First-principles data

HgGa2S2Se2 (space group C2) by r2SCAN (remark: doubtful: two programs disagree under PBEsol) → shortest distance from Ga to its first shell of neighbours 2.290 Å
β-gallia by r2SCAN → shortest distance from Ga to its first shell of neighbours 1.839 Å, longest distance from Ga to its first shell of neighbours 2.077 Å